## tetragonal CaCoPdGe2 in I-4m2, (100) slab, 6.1 Å film
HSE06 results
remark: doubtful: it includes the strain energy of another functional's geometry
surface energy: 1.23 J/m2

## Co3PdNi2 in P4/mmm, (110) surface, 3.5 Å film
HSE06 results
remark: doubtful: the cells may be in different spin or electronic states, so their differences needn't come from the stated change
work function: 4.42 eV

## ZrPd2O6 in P-31m, (11-20) surface, 7.6 Å film
HSE06 results
electron affinity: 6.02 eV

## monoclinic ordered Mg0.5Zn0.5SiO3 in C2/c
PBEsol results
remark: without LO-TO splitting
highest zone-center phonon frequency: 1037 cm-1

## tetragonal HfNb2Ga2 in P4/mbm, (100) slab, 10.5 Å film
PBEsol results
density of states within about 0.2 eV of the Fermi level: 1.032 states/eV per atom

## tetragonal ordered SnS0.2Se0.8 in I4/mmm
PET-MAD-S 1.6 (machine-learned potential) results
remark: without LO-TO splitting
highest zone-center phonon frequency: 175 cm-1

## monoclinic CoTi2S4 in C2/m
PBEsol+DMFT results
largest lasting moment of a d shell in the paramagnet: 0.902 μB
largest instantaneous moment of a d shell: 1.583 μB
mass enhancement of the quasiparticles: 2.315

## orthorhombic B6N5P in Pmm2, neutral B vacancy (site 4 of 4), 48-atom cell
HSE06 results
calculated widest gap near the Fermi level: 2.930 eV
calculated gap between filled and empty levels: 0.000 eV

## rhombohedral Hf2TiTe6 in R-3, sheet, 2 layers
PBEsol results
remark: doubtful: the k-mesh, or the interpolation on it, may be too coarse
density of states within about 0.2 eV of the Fermi level: 0.387 states/eV per atom

## monoclinic ordered Zr0.5Ti0.5Te2 in P2/m, Sc-for-Zr substitution, 1 in 4
r2SCAN+rVV10+SOC results
density of states within about 0.4 eV of the Fermi level: 0.317 states/eV per atom

## orthorhombic H2HgNCl in Pmma, sheet, 2 layers
LDA results
electron affinity: 6.55 eV

## Sn5SiN8 in R-3m
PET-OMAD-S+D3(BJ) (machine-learned potential) results
longitudinal speed of sound in a polycrystal: 6.842 km/s
transverse speed of sound in a polycrystal: 3.859 km/s
elastic Debye temperature: 556.5 K

## CoNi2Zn in I4/mmm
PBEsol+DMFT results
largest lasting moment of a d shell in the paramagnet: 1.314 μB
largest instantaneous moment of a d shell: 1.708 μB
mass enhancement of the quasiparticles: 4.171

## monoclinic rubidium bisulfide (RbHS) in P21/m, (010) slab, 20.2 Å film
PBEsol+D3(BJ) results
calculated band gap: 2.88 eV

## tetragonal Ag12CuIn3 in P4/mmm
r2SCAN+rVV10 results
remark: doubtful
density of states within about 0.4 eV of the Fermi level: 0.296 states/eV per atom

## hexagonal Mg3Zr in P63/mmc, neutral Mg vacancy, 24-atom cell
BEEF-vdW results
density of states within about 0.4 eV of the Fermi level: 0.762 states/eV per atom

## monoclinic ordered SnCd0.5Hg0.5S2 in P2/m
vdW-DF-C09 results
remark: doubtful: it includes the strain energy of another functional's geometry
energy of mixing from SnHgS2 and SnCdS2 in the P-3m1 structure: 161.2 meV/atom

## orthorhombic IrGe in Pnma
SCAN results
density of states within about 0.4 eV of the Fermi level: 0.491 states/eV per atom

## tetragonal ordered Ga0.8Al0.2As in I-4m2, neutral Ga-on-Al antisite defect, 50-atom cell
r²SCAN results
mean outward shift of the defect site's first shell of neighbours: 0.000 Å
largest shift of a host atom: 0.003 Å

## cubic Mn3Fe8Si5 in Pm-3m, Ge-for-Si substitution (site 3 of 3), 20% Ge
PBEsol+DMFT results
largest lasting moment of a d shell in the paramagnet: 2.817 μB
largest instantaneous moment of a d shell: 3.122 μB

## hexagonal lanthanum aluminum germanide (LaAlGe) in P63/mmc, neutral La vacancy (site 2 of 2), 48-atom cell, from the pure elements
r²SCAN results
formation energy: 3.23 eV

## monoclinic Mg3Se2Te in Cc
MGGAC results
remark: doubtful
mean electron effective mass: 0.41 m_e

## Ta2VFe in Pm-3m
r²SCAN results
volume: 14.7 Å³/atom

## triclinic CaGe2O5 in P-1, Hf-for-Ca substitution, 1 in 4
r²SCAN results
remark: doubtful: two programs disagree under PBEsol
substitution energy: 1.68 eV